First-principles data

We ran optB88-vdW//rev-vdW-DF2 on atomic O adsorbed on Ru(0001) precovered with 5.0 O per nm² (1.59 nm² cell) (remark: the same calculation in rev-vdW-DF2 missed its lab check on clean surfaces; the clean surface's cell may differ in width) and found that its adsorption energy relative to that on the clean surface (positive = destabilized) is 0.58 eV.

When the reaction Ru(tmm)(CO)3 → Ru(tmm)(CO)2* + CO (Ru(tmm)(CO)3 = tricarbonyl(trimethylenemethane)ruthenium) at a full inhibitor layer of butanethiol (bound by BuSH + OH* → C4H9S* + H2O; 3.1 per nm²), less one molecule per cell, on amorphous Ta2O5 with 4.7 OH per nm² (1.27 nm² cell, gas at 10 Pa) is calculated with transition-state theory on r²SCAN+rVV10 (remark: not checked against measurements; an unconfirmed saddle; one patch of a glass that a learned potential made; the slab has a lower form; with estimated vibrations), the log10 of the prefactor of the reaction from the adsorbed state in s⁻¹ at 250 °C is 12.8 and the log10 of the rate constant from the adsorbed state in s⁻¹ at 250 °C is -8.5.

We ran HSE06 on the V_Zn–Sn_Ga center in InGaZnO4 (P2/m) (Ga and Zn ordered in rows, charge 0, spin 1/2, about C1 symmetry, nucleus: In with 6 O at 2.13 to 2.22 Å, 2.22 Å from the atom with the most spin, the higher in isotropic coupling's size of 2 such) (remark: this charge is never the stable one) and found that its e²Qq/h of ¹¹⁵In is 195 MHz, its quadrupolar asymmetry parameter ηQ is 0.64, its Voronoi spin population of the atom is -0.006 electrons, its local s-channel spin population (PAW-sphere projection) is -0.007 electrons, its PAW-sphere p spin population of the atom is -0.006 electrons and its d-projected spin magnetization within the atom's PAW sphere is 0.004 electrons.

We ran HSE06 (relaxed in HSE06) on interstitial H in amorphous In-Zn oxide (In:Zn = 1:1) (26 sampled sites that can trap electrons, Fermi level at the conduction band minimum) (remark: a learned potential made the glass) and found that its fraction of sites with stable charge state +1 is 100 %.

When the reaction Si2H6* → SiH3SiH2* + H* on Si-terminated C54-TiSi2(111) precovered with 10.3 Cl per nm² (1.36 nm² cell) is calculated with rev-vdW-DF2 (remark: not checked against measurements; the surface itself rearranges; the layer rearranges into a lower form than its reference; an adsorbed state may be short-lived; it may split as it lands; the layer rearranges into a higher form than its reference, and a lower one may exist; the layer has a lower arrangement that the search missed; may include a further rebuilding of the surface), the ΔE of reaction with adsorbates at infinite separation is -0.34 eV.

We ran RPBE on Sb_4 on NH-terminated TiN(111), NH filling every site of the next N layer (lowest-energy structure found, unreacted with the surface) (remark: the same calculation in r2SCAN+rVV10 missed its lab check; an idealized termination) and found that its cluster binding energy per atom vs. separated adatoms on the surface (positive = bound) is 1.99 eV, its energy to remove one atom from the cluster as an isolated adatom is 3.20 eV, its cluster binding energy per atom with respect to atoms in vacuum (> 0 if bound) is 2.14 eV and its fragmentation energy into adsorbed clusters of 2 and 2 atoms is 2.58 eV.

When wurtzite GaN co-doped with Mg (25% of cation sites) and Nb (12.5% of cation sites) (stress-free, Ga30Mg12Nb6N48 SQS supercell, one configuration) is calculated with r²SCAN+rVV10 (remark: not checked against measurements), the kt2 (electromechanical coupling) is 5.3 %.

When the dissociation of adsorbed C2 into 2 C adatoms on Si-terminated CoSi2(111) is calculated with rev-vdW-DF2 (remark: this method missed its lab check; the saddle has no imaginary mode on a rigid slab; the barrier may be too low, as DFT didn't follow the whole path), the transition-state energy relative to the adsorbed reactant is 2.16 eV.

When the gas-phase dissociative ionization e⁻ + SiCp → Si + Cp⁺ + 2 e⁻ is calculated with ωB97M-V//ωB97X-D3(BJ) (remark: not checked against measurements), the 0 K thermochemical threshold energy is 11.40 eV.

We ran HSE06 on a Hf_Ca center in fluorite CaF2 (μi = μi(pure element) for every species) (remark: a hybrid suits this metal reservoir poorly; not checked against measurements) and found that its formation energy at the VBM for charge state -2 is 22.96 eV.

We ran r2SCAN on a free-standing 1.16 nm thick (100) film of Ir (Fm-3m) (6 atomic layers, with 6.7 Cl atoms/nm² adsorbed in an ordered layer on the top face, 300 K, current along [001]) (remark: not checked against measurements) and found that its ballistic Landauer conductance per unit width at μ − EF = -0.2 eV is 21.5 G₀/nm, its ballistic Landauer conductance per unit width at μ − EF = -0.1 eV is 19.9 G₀/nm, its ballistic Landauer conductance per unit width at μ − EF = +0.1 eV is 19.1 G₀/nm and its ballistic Landauer conductance per unit width at μ − EF = +0.2 eV is 18.5 G₀/nm.

We ran optB88-vdW//r²SCAN+rVV10 on HfCl4 adsorbed on a full inhibitor layer of pivalic acid (bound by tBuCOOH → C5H9O2* + ½ H2; 3.4 per nm²) on bare Cu(111) (1.48 nm² cell) (remark: not checked against measurements) and found that its molecular adsorption energy (negative if bound) is -0.46 eV.

When the gas-phase ion-pair formation e⁻ + IrCp(py) → IrCp⁻ + pyridine⁺ + e⁻ (py: pyridine) is calculated with ωB97M-V//ωB97X-D3(BJ) (remark: not checked against measurements), the 0 K thermochemical threshold energy is 11.57 eV.

We ran PBEsol (partly with r²SCAN force constants) + T-matrix and Boltzmann transport on a Bi_C center in 4H-SiC (P63mc) (4H, hex. C site, net charge +1, 1E+20 defects/cc, excl. free-carrier scattering, orientation avg.) (remark: the same calculation in r2SCAN missed its lab check on dopants that give free carriers; from a small supercell, whose images affect the defect strongly) and found that its κL (300 K, defect mass perturbation only) is 122 W/m·K.

We ran r²SCAN+rVV10 on a freestanding ZrO2 membrane with (111) faces and 5 cation layers, derived from the polar oIII polymorph (Pca2_1) (polar axis [001], H2O-covered surfaces (4 H2O/46 Å² each)) (remark: not checked against measurements) and found that its ⟨d(M–OH)⟩ for μ_2-OH on the P+ face is 2.22 Å, its average Bader charge of OH coordinated to 2 cations on the positively polarized surface is -0.71 e, its ⟨d(M–OH)⟩ for μ_3-OH on the P+ face is 2.31 Å, its average Bader charge of OH coordinated to 3 cations on the positively polarized surface is -0.71 e, its ⟨d(M–H2O)⟩ for H2O bound to 1 cation on the P+ face is 2.40 Å and its average Bader charge of H2O coordinated to 1 cation on the positively polarized surface is -0.02 e.

We ran PBEsol ΔSCF on r²SCAN+rVV10 geometries on a C atom (in a molecule with no bond to the surface; bonded to O and Co; one of 6 alike) of intact adsorbed dicobalt hexacarbonyl tert-butylacetylene on non-crystalline SiO2 carrying 4.1 Si-CH3 terminations per nm² of surface (0.69 nm⁻² coverage) (remark: not checked against measurements; one small patch, and a learned potential made the glass; less sure, as electrons probably drifted into a level that the hole pulls down) and found that its core-level C 1s binding-energy shift (relative to C bonded to O and Co in gaseous CCTBA) is -0.89 eV.